Calculated properties

1. C6H4ClN3O4 (P21, #4): r2SCAN+SOC valence spin splitting 1 meV, conduction spin splitting 0.00 meV
2. Cl4Rb2S2U (C2/m, #12): r2SCAN+rVV10 electrons per atom (filled shells, Rb 4p) 6.0, band centre from the valence band top (filled shells, Rb 4p) -9.46 eV, electrons per atom (filled shells, U 6d) 2.9, electrons per atom (filled shells, U 5f) 2.7, band centre from the valence band top (filled shells, U 5f) -0.97 eV, electrons per atom (filled shells, S 3p) 4.3
3. D0a MoNi3: r²SCAN mean Bader charge (Mo) 0.79 e, mean Bader charge (Ni) -0.26 e
4. Ta2Nb3 (Fmmm): r²SCAN energy of formation 0.00 eV per atom
5. Ba2ErCu3O7 (Pmmm): r²SCAN states at the Fermi level 0.19 per eV per atom
6. Cu2Na2NpTe4 (P-1, #2): r2SCAN+rVV10 field gradient Vzz (Na) 0.41 ×10²¹ V/m², field gradient's asymmetry (Na) 0.74, quadrupole coupling size (Na) 1.04 MHz, highest NQR line (Na) 0.566 MHz, field gradient Vzz (Cu) -1.65 ×10²¹ V/m², field gradient's asymmetry (Cu) 0.73
7. I7Pu3Se (P3m1, #156): r2SCAN+rVV10 net moment 1.36 μB per atom
8. Ba4Bi3InO12 (Im-3m, #229): r²SCAN states at the Fermi level 0.084 per eV per atom